Q: What does r2SCAN+rVV10 give for BiSb2Se5 (space group P63/mmc)?
A: The ρ is 6.39 g/cm3, the energy above the lowest-energy combination of other phases is 101 meV atom⁻¹, the E_coh per atom is 2.92 eV/atom and the N(E_F) is 0.41 per eV per atom.

Task: estimate the DFT-r2SCAN result for NbScMg2O6 (space group R3, no. 146).
Answer: ρ 4.26 g/cm3, energy above the lowest-energy combination of other phases 21 meV atom⁻¹ and E_coh per atom 6.29 eV/atom

Task: estimate the DFT-r2SCAN result for Sn5Ge4 (space group P-3, no. 147).
Answer: ρ 5.52 g/cm3, energy above the lowest-energy combination of other phases 33 meV atom⁻¹, E_coh per atom 3.50 eV/atom and N(E_F) 0.01 per eV per atom

Q: What does r2SCAN+rVV10 give for GeMoO5 (space group P2_1/c, no. 14)?
A: The ρ is 5.52 g/cm3, the energy above the lowest-energy combination of other phases is 63 meV atom⁻¹ and the E_coh per atom is 5.42 eV/atom.

Task: estimate the r2SCAN+U result for CaCu3O4 (space group Pm-3n).
Answer: ρ 5.71 g/cm3 and energy above the lowest-energy combination of other phases -10 meV atom⁻¹

Q: What does r2SCAN+U give for Rh2FeRbO6 (space group R-3, no. 148)?
A: The ρ is 4.58 g/cm3, the energy above the lowest-energy combination of other phases is 80 meV atom⁻¹ and the N(E_F) is 0.47 per eV per atom.

Q: What does r2SCAN+rVV10 give for BTe (space group P-3, no. 147)?
A: The ρ is 5.39 g/cm3 and the E_coh per atom is 4.31 eV/atom.

Task: estimate the DFT-r2SCAN result for Zn2CoSi (space group P2_1, no. 4).
Answer: ρ 7.36 g/cm3, energy above the lowest-energy combination of other phases 40 meV atom⁻¹ and N(E_F) 0.20 per eV per atom

Task: estimate the DFT-r2SCAN result for WGaSi (space group P6222).
Answer: ρ 10.93 g/cm3, energy above the lowest-energy combination of other phases 79 meV atom⁻¹, E_coh per atom 5.27 eV/atom and N(E_F) 0.33 per eV per atom

Task: estimate the r2SCAN+rVV10 result for BiSbS (space group P3m1).
Answer: ρ 6.93 g/cm3, energy above the lowest-energy combination of other phases 43 meV atom⁻¹, E_coh per atom 3.02 eV/atom and N(E_F) 0.03 per eV per atom

Q: What does r2SCAN+U give for copper(I) fluoride (space group Pnma, no. 62)?
A: The ρ is 5.90 g/cm3.

Q: What does DFT-r2SCAN give for NbZrBaSe5 (space group P-1, no. 2)?
A: The ρ is 5.14 g/cm3, the energy above the lowest-energy combination of other phases is 26 meV atom⁻¹, the E_coh per atom is 4.92 eV/atom and the N(E_F) is 0.10 per eV per atom.

Task: estimate the r2SCAN+rVV10 result for Sn2SbO6 (space group C2/c).
Answer: ρ 6.80 g/cm3, energy above the lowest-energy combination of other phases 86 meV atom⁻¹, E_coh per atom 4.72 eV/atom and N(E_F) 0.05 per eV per atom

Task: estimate the DFT-r2SCAN result for dicobalt carbide (space group Pnnm, no. 58).
Answer: ρ 7.98 g/cm3, energy above the lowest-energy combination of other phases 251 meV atom⁻¹, E_coh per atom 5.44 eV/atom and N(E_F) 0.46 per eV per atom
In experiments on Co2C (Pnnm), the density is 7.76 g/cm³.

Q: What does r2SCAN+rVV10 give for MgTiTe (space group I4/mmm)?
A: The ρ is 4.84 g/cm3, the energy above the lowest-energy combination of other phases is 339 meV atom⁻¹, the E_coh per atom is 3.43 eV/atom and the N(E_F) is 0.54 per eV per atom.

Task: estimate the r2SCAN+rVV10 result for IrBi2Se5 (space group P-3, no. 147) (without spin polarization).
Answer: ρ 7.63 g/cm3, E_coh per atom 3.61 eV/atom and N(E_F) 0.61 per eV per atom

Task: estimate the DFT-r2SCAN result for AlMn3TiHf (space group R3m, no. 160).
Answer: ρ 7.47 g/cm3, energy above the lowest-energy combination of other phases 49 meV atom⁻¹, E_coh per atom 4.29 eV/atom and N(E_F) 0.88 per eV per atom

Task: estimate the r2SCAN+rVV10 result for TiCoLa2S5 (space group P4mm, no. 99).
Answer: ρ 4.62 g/cm3, energy above the lowest-energy combination of other phases 240 meV atom⁻¹, E_coh per atom 5.45 eV/atom and N(E_F) 0.38 per eV per atom

Task: estimate the r2SCAN+rVV10 result for GaInSb2 (space group C2/m, no. 12).
Answer: ρ 5.54 g/cm3, energy above the lowest-energy combination of other phases 175 meV atom⁻¹, E_coh per atom 2.85 eV/atom and N(E_F) 0.03 per eV per atom

Q: What does DFT-r2SCAN give for TaYN (space group Pmmn, no. 59)?
A: The ρ is 9.85 g/cm3, the energy above the lowest-energy combination of other phases is 64 meV atom⁻¹, the E_coh per atom is 6.87 eV/atom and the N(E_F) is 0.48 per eV per atom.

Task: estimate the r2SCAN+D4 result for Hf2SeBr2 (space group P6_3/mmc, no. 194).
Answer: ρ 8.74 g/cm3, energy above the lowest-energy combination of other phases 25 meV atom⁻¹ and N(E_F) 0.04 per eV per atom

Q: What does DFT-r2SCAN give for Ru3Ge (space group P6_3/mmc, no. 194)?
A: The ρ is 11.27 g/cm3, the energy above the lowest-energy combination of other phases is 251 meV atom⁻¹, the E_coh per atom is 5.58 eV/atom and the N(E_F) is 0.66 per eV per atom.

Q: What does r2SCAN+U give for WNi2O5 (space group P-1, no. 2)?
A: The ρ is 7.53 g/cm3 and the energy above the lowest-energy combination of other phases is 47 meV atom⁻¹.

Q: What does DFT-r2SCAN give for Mn2SrAs2 (space group Pnma, no. 62)?
A: The ρ is 5.13 g/cm3, the energy above the lowest-energy combination of other phases is 36 meV atom⁻¹ and the E_coh per atom is 3.69 eV/atom.

Q: What does DFT-r2SCAN give for MoBa3OSe4 (space group Pnma, no. 62)?
A: The ρ is 5.24 g/cm3, the energy above the lowest-energy combination of other phases is 162 meV atom⁻¹ and the E_coh per atom is 4.66 eV/atom.

Task: estimate the DFT-r2SCAN result for Sn2AgHf (space group C2, no. 5).
Answer: ρ 10.26 g/cm3, energy above the lowest-energy combination of other phases 40 meV atom⁻¹, E_coh per atom 4.10 eV/atom and N(E_F) 0.40 per eV per atom

Q: What does r2SCAN+U give for NiMoO3 (space group P21/m)?
A: The ρ is 6.26 g/cm3, the energy above the lowest-energy combination of other phases is 45 meV atom⁻¹ and the N(E_F) is 0.07 per eV per atom.

Task: estimate the DFT-r2SCAN result for Bi4RhScBa3 (space group I2_12_12_1, no. 24).
Answer: ρ 7.02 g/cm3, energy above the lowest-energy combination of other phases 307 meV atom⁻¹, E_coh per atom 3.44 eV/atom and N(E_F) 0.48 per eV per atom

Task: estimate the DFT-r2SCAN result for HgBa2F6 (space group Cmce, no. 64).
Answer: ρ 6.06 g/cm3 and E_coh per atom 4.39 eV/atom

Q: What does vdW-DF3-opt2 give for TiNbSe3 (space group P6322)?
A: The ρ is 6.33 g/cm3, the energy above the lowest-energy combination of other phases is 16 meV atom⁻¹ and the N(E_F) is 0.37 per eV per atom.

Q: What does DFT-r2SCAN give for Ga5Ni6Mg2 (space group Pm-3, no. 200)?
A: The ρ is 7.28 g/cm3, the energy above the lowest-energy combination of other phases is 22 meV atom⁻¹, the E_coh per atom is 3.86 eV/atom and the N(E_F) is 0.49 per eV per atom.

Task: estimate the DFT-r2SCAN result for FeSrBa2N3 (space group P-1, no. 2).
Answer: ρ 5.09 g/cm3, energy above the lowest-energy combination of other phases 8 meV atom⁻¹ and E_coh per atom 4.31 eV/atom